Computed values

With HSE, we obtain for Si on N's site next to interstitial H in beta-Si3N4 (P63/m) (charge +1, spin 1/2, on the N site with 3 Si at a mean 1.74 Å, about Cs symmetry, nucleus: N with 3 Si at 1.72 to 1.75 Å, 2.9 Å from the atom with the most spin, mean of 2 alike) (remark: this charge is never the stable one) an integrated p spin density inside the atomic PAW sphere of 0.016 electrons.
With HSE, we obtain for the O(i)-O(i) associate in alpha-quartz O2Si (charge 0, spin 1, about C1 symmetry, nucleus: O with 1 O at 1.20 Å, part of the defect and with the most spin) an integrated p spin density inside the atomic PAW sphere of 0.830 electrons.
With HSE, we obtain for the point defect Fe(Si) in sinoite (N2OSi2) (charge -1, spin 5/2, about C1 symmetry, nucleus: N with 2 Si at 1.67 to 1.68 Å and 1 Fe at 1.90 Å, 1.9 Å from the atom with the most spin) an integrated p spin density inside the atomic PAW sphere of 0.089 electrons.
Calculations on the point defect Sn(Hf) in monoclinic HfO2 (charge +1, spin 1/2, about C1 symmetry, nucleus: O with 1 Sn at 2.16 Å and 2 Hf at 2.17 to 2.24 Å, with the most spin) with HSE yield an integrated p spin density inside the atomic PAW sphere of 0.640 electrons.
Calculations on the point defect Fe(Ti) in anatase (O2Ti) (charge -1, spin 5/2, about D2d symmetry, nucleus: O with 2 Ti at 1.90 to 1.91 Å and 1 Fe at 2.04 Å, 2.04 Å from the atom with the most spin, mean of 2 alike) with HSE yield an integrated p spin density inside the atomic PAW sphere of 0.088 electrons.
Calculations on the point defect Vac(Ge) in rutile GeO2 (charge -2, spin 1, about Ci symmetry, nucleus: O with 3 Ge at 1.86 to 1.93 Å, 2.55 Å from the atom with the most spin, mean of 2 alike) with HSE yield an integrated p spin density inside the atomic PAW sphere of 0.021 electrons.
Calculations on the point defect Li(Ga) in wurtzite GaN (charge 0, spin 1, about Cs symmetry, nucleus: N with 3 Ga at 1.89 to 1.91 Å and 1 Li at 1.91 Å, 3.4 Å from the atom with the most spin, mean of 2 alike) with HSE yield an integrated p spin density inside the atomic PAW sphere of 0.043 electrons.
With HSE, we obtain for the point defect Ti(Hf) in ordered Hf0.5Zr0.5O2 (Pc) (polar orthorhombic phase, Hf and Zr in alternate (001) planes, charge -1, spin 1/2, about C1 symmetry, nucleus: O with 1 Ti at 2.03 Å and 2 Zr at 2.03 to 2.15 Å, 2.03 Å from the atom with the most spin) an integrated p spin density inside the atomic PAW sphere of -0.009 electrons.
Calculations on N on O's site next to a vacancy of O in α-Al2O3 (R-3c) (charge 0, spin 1/2, about C1 symmetry, nucleus: O with 4 Al at 1.88 to 2.00 Å, 1.94 Å from the atom with the most spin) with HSE yield an integrated p spin density inside the atomic PAW sphere of 0.019 electrons.
Calculations on interstitial H next to interstitial O in monoclinic ZrO2 (P21/c) (charge 0, spin 1/2, about C1 symmetry, nucleus: O with 1 H at 0.97 Å and 3 Zr at 2.28 to 2.40 Å, part of the defect, 2.04 Å from the atom with the most spin) with HSE (remark: this charge is never the stable one) yield an integrated p spin density inside the atomic PAW sphere of 0.215 electrons.
Calculations on N on O's site next to a vacancy of Zn in wurtzite ZnO (P63mc) (charge -2, spin 1/2, about Cs symmetry, nucleus: N with 3 Zn at 1.90 to 1.91 Å, part of the defect and with the most spin) with HSE yield an integrated p spin density inside the atomic PAW sphere of 0.557 electrons.
Calculations on the point defect Cu(In) in cubic In2O3 (charge 0, spin 1, on the In site with 6 O at a mean 2.18 Å, about S6 symmetry, nucleus: O with 1 Cu at 2.06 Å and 3 In at 2.16 to 2.22 Å, 2.06 Å from the atom with the most spin, mean of 6 alike) with HSE yield an integrated p spin density inside the atomic PAW sphere of 0.131 electrons.
Calculations on N on O's site next to a vacancy of O in rutile SnO2 (P42/mnm) (charge +2, spin 1/2, about C2v symmetry, nucleus: N with 3 Sn at 2.07 to 2.25 Å, part of the defect and with the most spin) with HSE yield an integrated p spin density inside the atomic PAW sphere of 0.604 electrons.
Calculations on the point defect Vac(O) in cubic O3Y2 (charge +1, spin 1/2, about C1 symmetry, nucleus: O with 4 Y at 2.24 to 2.34 Å, 2.31 Å from the atom with the most spin) with HSE yield an integrated p spin density inside the atomic PAW sphere of 0.006 electrons.
Calculations on the Vac(N)-Vac(Al) associate in w-AlN (charge -1, spin 1/2, about Cs symmetry, nucleus: N with 4 Al at 1.84 to 1.93 Å, 3.13 Å from the atom with the most spin, mean of 2 alike) with HSE yield an integrated p spin density inside the atomic PAW sphere of 0.019 electrons.
With HSE, we obtain for the O(i)-H(i) associate in 4H-CSi (4H polytype, charge 0, spin 1/2, about C1 symmetry, nucleus: O with 1 C at 1.41 Å and 2 Si at 1.73 to 1.87 Å, part of the defect, 1.87 Å from the atom with the most spin) (remark: this charge is never the stable one) an integrated p spin density inside the atomic PAW sphere of 0.001 electrons.
With HSE, we obtain for interstitial H next to interstitial O in InGaZnO4 (P2/m) (Ga and Zn ordered in rows, charge 0, spin 1/2, about C1 symmetry, nucleus: O with 1 Ga at 1.82 Å and 2 Zn at 2.05 to 2.20 Å, with the most spin) (remark: this charge is never the stable one) an integrated p spin density inside the atomic PAW sphere of 0.575 electrons.